Simulation summary

| compound | symmetry | case | method | maximum local spin moment [μB] |
|---|---|---|---|---|
| Rb2NaHoF6 | Fm-3m | - | r²SCAN | 3.914 |
| (001)-oriented Ca$_2$RhF$_8$ surface | C2/m | 8.5 Å film | HSE12s | 0.707 |